formula, symmetry, theory, minimum optical phonon frequency ω_min at the Γ point (imaginary modes negative) [1/cm]
Al5CuNi2, "R3m, no. 160", PBEsol, 60.57